Computed values

* trigonal GaBPSb (space group P3m1): PBEsol bulk modulus 91 GPa
* rhombohedral TlYTe2 (space group R-3m): PBEsol (remark: without LO-TO splitting) ω_max(Γ) 176 1/cm